Formula & Space group & Theory & Result \\
\hline
ScNiZn$_4$ & C2/m & r2SCAN meta-GGA & Bader volume averaged over Sc sites 11.7 Å3; Bader volume averaged over Ni sites 15.8 Å3; Bader volume averaged over Zn sites 15.7 Å3 \\
Ba$_2$Cu$_3$F$_{12}$ & P$\bar{1}$ & r2SCAN meta-GGA & Bader volume averaged over Ba sites 23.3 Å3; Bader volume averaged over Cu sites 7.4 Å3; Bader volume averaged over F sites 12.9 Å3 \\
Sr$_2$NbN$_3$ & C2/c & r2SCAN meta-GGA & Bader volume averaged over Sr sites 18.4 Å3; Bader volume averaged over Nb sites 12.1 Å3; Bader volume averaged over N sites 19.1 Å3 \\
AgBiS$_2$ & R$\bar{3}$m & r2SCAN meta-GGA & Bader volume averaged over Ag sites 18.9 Å3; Bader volume averaged over Bi sites 21.7 Å3; Bader volume averaged over S sites 24.2 Å3 \\
Sr$_2$Zn$_3$Ga$_4$Al & P$\bar{4}$m2 & r2SCAN meta-GGA & Bader volume averaged over Sr sites 19.0 Å3; Bader volume averaged over Zn sites 19.1 Å3; Bader volume averaged over Ga sites 23.4 Å3; Bader volume averaged over Al sites 13.9 Å3 \\
Zr2MoAl & P4/mmm & r2SCAN meta-GGA & Bader volume averaged over Zr sites 15.9 Å3; Bader volume averaged over Mo sites 23.1 Å3; Bader volume averaged over Al sites 21.4 Å3 \\
Rb2UPo3 & C2/m & r2SCAN+rVV10 & Bader volume averaged over Rb sites 30.6 Å3; Bader volume averaged over U sites 25.1 Å3; Bader volume averaged over Po sites 56.7 Å3 \\
Th$_3$Si$_2$ & P4/mbm & r2SCAN meta-GGA & Bader volume averaged over Th sites 26.7 Å3; Bader volume averaged over Si sites 24.2 Å3 \\
RbSrPuCl$_6$ & P$\bar{3}$1c & r2SCAN+U & Bader volume averaged over Rb sites 30.0 Å3; Bader volume averaged over Sr sites 19.2 Å3; Bader volume averaged over Pu sites 20.6 Å3; Bader volume averaged over Cl sites 38.1 Å3 \\
Sc$_9$ZrAl$_2$ & P4/mmm & r2SCAN meta-GGA & Bader volume averaged over Sc sites 17.0 Å3; Bader volume averaged over Zr sites 42.8 Å3; Bader volume averaged over Al sites 37.2 Å3 \\
Sc$_3$Mg$_3$In$_2$ & Pm & r2SCAN meta-GGA & Bader volume averaged over Sc sites 15.5 Å3; Bader volume averaged over Mg sites 13.7 Å3; Bader volume averaged over In sites 45.2 Å3 \\
Ca$_2$NiVO$_6$ & P2$_1$/m & r2SCAN+U & Bader volume averaged over Ca sites 11.0 Å3; Bader volume averaged over Ni sites 7.5 Å3; Bader volume averaged over V sites 6.1 Å3; Bader volume averaged over O sites 11.7 Å3 \\
La2MgAu4Zn3 & P-4m2 & r2SCAN meta-GGA & Bader volume averaged over La sites 23.0 Å3; Bader volume averaged over Mg sites 6.8 Å3; Bader volume averaged over Au sites 28.0 Å3; Bader volume averaged over Zn sites 15.7 Å3 \\
RbUOBr$_4$ & C2/m & r2SCAN+rVV10 & Bader volume averaged over Rb sites 27.5 Å3; Bader volume averaged over U sites 17.6 Å3; Bader volume averaged over O sites 16.1 Å3; Bader volume averaged over Br sites 38.3 Å3 \\
KCeGeS$_4$ & P2$_1$ & r2SCAN+rVV10 & Bader volume averaged over K sites 21.6 Å3; Bader volume averaged over Ce sites 20.3 Å3; Bader volume averaged over Ge sites 12.2 Å3; Bader volume averaged over S sites 31.8 Å3 \\
ScNi$_2$Ge & Cmcm & r2SCAN meta-GGA & Bader volume averaged over Sc sites 10.5 Å3; Bader volume averaged over Ni sites 15.0 Å3; Bader volume averaged over Ge sites 15.8 Å3 \\
Cu$_3$Au$_4$Ga$_2$ & C2/m & r2SCAN meta-GGA & Bader volume averaged over Cu sites 11.6 Å3; Bader volume averaged over Au sites 18.8 Å3; Bader volume averaged over Ga sites 12.4 Å3 \\
Sr$_{12}$RhAu$_6$ & R$\bar{3}$ & r2SCAN meta-GGA & Bader volume averaged over Sr sites 26.1 Å3; Bader volume averaged over Rh sites 54.7 Å3; Bader volume averaged over Au sites 57.0 Å3 \\
La4HfN5 & I4 & r2SCAN meta-GGA & Bader volume averaged over La sites 19.9 Å3; Bader volume averaged over Hf sites 12.4 Å3; Bader volume averaged over N sites 15.9 Å3 \\
BiFeO$_3$ & R3m & r2SCAN+U & Bader volume averaged over Bi sites 19.2 Å3; Bader volume averaged over Fe sites 7.6 Å3; Bader volume averaged over O sites 12.7 Å3 \\
AgAuSb & F$\bar{4}$3m & r2SCAN meta-GGA & Bader volume averaged over Ag sites 20.0 Å3; Bader volume averaged over Au sites 22.5 Å3; Bader volume averaged over Sb sites 25.7 Å3 \\
Ag4InSb & F-43m & r2SCAN meta-GGA & Bader volume averaged over Ag sites 18.4 Å3; Bader volume averaged over In sites 22.1 Å3; Bader volume averaged over Sb sites 27.1 Å3 \\
HfMoAl & Imma & r2SCAN meta-GGA & Bader volume averaged over Hf sites 16.0 Å3; Bader volume averaged over Mo sites 24.1 Å3; Bader volume averaged over Al sites 12.5 Å3 \\
Ti5Ge2Sb2 & Cmce & r2SCAN meta-GGA & Bader volume averaged over Ti sites 11.6 Å3; Bader volume averaged over Ge sites 22.0 Å3; Bader volume averaged over Sb sites 30.1 Å3 \\